Computed values

gaseous PH(OH) (name: hydrido(hydroxo)phosphorus) was studied in binary-encounter-Bethe (BEB) theory on G0W0 levels//ωB97X-D3(BJ) (remark: this method missed its lab check), where its peak total electron-impact ionization cross section equals 6.01 Å². gaseous YCl3(PMe3) (name: trichloro(trimethylphosphine)yttrium) was studied in binary-encounter-Bethe (BEB) theory on G0W0 levels//ωB97X-D3(BJ) (remark: not checked against measurements), where its peak total electron-impact ionization cross section equals 28.0 Å² and its electron energy at the peak of the ionization cross section equals 68 eV. Within binary-encounter-Bethe (BEB) theory on G0W0 levels//ωB97X-D3(BJ), gaseous SbCl2(NEt2) (name: dichloro(diethylamido)antimony) (remark: this method missed its lab check) is found to have a peak total electron-impact ionization cross section of 25.5 Å². Within binary-encounter-Bethe (BEB) theory on Hartree-Fock orbitals with an ωB97M-V threshold, gaseous As(OMe)3 (name: trimethoxyarsine) (remark: this method missed its lab check) is found to have a peak total electron-impact ionization cross section of 15.6 Å². Within binary-encounter-Bethe (BEB) theory on G0W0 levels//ωB97X-D3(BJ), gaseous SnH2(OH)2 (name: dihydridodihydroxotin) (remark: this method missed its lab check) is found to have a peak total electron-impact ionization cross section of 8.47 Å². gaseous Zn(SH)2 (name: bis(sulfanyl)zinc) was studied in binary-encounter-Bethe (BEB) theory on Hartree-Fock orbitals with an ωB97M-V threshold (remark: this method missed its lab check), where its peak total electron-impact ionization cross section equals 10.8 Å². Within binary-encounter-Bethe (BEB) theory on G0W0 levels//ωB97X-D3(BJ), gaseous Be(OH) (name: hydroxoberyllium) (remark: this method missed its lab check) is found to have a peak total electron-impact ionization cross section of 4.12 Å². gaseous TiMe2 (name: dimethyltitanium) was studied in binary-encounter-Bethe (BEB) theory on G0W0 levels//ωB97X-D3(BJ) (remark: not checked against measurements), where its peak total electron-impact ionization cross section equals 12.1 Å² and its electron energy at the peak of the ionization cross section equals 68 eV. gaseous Ti(NHMe)(OMe)3 (name: trimethoxo(methylamido)titanium) was studied in binary-encounter-Bethe (BEB) theory on G0W0 levels//ωB97X-D3(BJ) (remark: not checked against measurements), where its peak total electron-impact ionization cross section equals 24.7 Å² and its electron energy at the peak of the ionization cross section equals 80 eV. Within binary-encounter-Bethe (BEB) theory on Hartree-Fock orbitals with an ωB97M-V threshold, gaseous InMeF2 (name: difluoro(methyl)indium) (remark: this method missed its lab check) is found to have a peak total electron-impact ionization cross section of 8.08 Å². Within binary-encounter-Bethe (BEB) theory on G0W0 levels//ωB97X-D3(BJ), gaseous Si(nPr)Cl3 (name: trichloro(propyl)silane) (remark: this method missed its lab check) is found to have a peak total electron-impact ionization cross section of 21.4 Å². Within binary-encounter-Bethe (BEB) theory on G0W0 levels//ωB97X-D3(BJ), gaseous HfCp(NMe2) (name: (cyclopentadienyl)(dimethylamido)hafnium) (remark: not checked against measurements; spin-contaminated) is found to have a peak total electron-impact ionization cross section of 27.6 Å² and an electron energy at the peak of the ionization cross section of 66 eV. gaseous ZrCl4(OH2) (name: aquatetrachlorozirconium) was studied in binary-encounter-Bethe (BEB) theory on G0W0 levels//ωB97X-D3(BJ) (remark: not checked against measurements), where its peak total electron-impact ionization cross section equals 20.3 Å² and its electron energy at the peak of the ionization cross section equals 71 eV. gaseous SiMe2 (name: dimethylsilicon) was studied in binary-encounter-Bethe (BEB) theory on G0W0 levels//ωB97X-D3(BJ) (remark: this method missed its lab check), where its peak total electron-impact ionization cross section equals 10.6 Å². Within binary-encounter-Bethe (BEB) theory on G0W0 levels//ωB97X-D3(BJ), gaseous GeMeF3 (name: trifluoro(methyl)germane) (remark: this method missed its lab check) is found to have a peak total electron-impact ionization cross section of 8.78 Å². gaseous P(OMe)3 (name: trimethoxyphosphine) was studied in binary-encounter-Bethe (BEB) theory on G0W0 levels//ωB97X-D3(BJ) (remark: this method missed its lab check), where its peak total electron-impact ionization cross section equals 17.4 Å².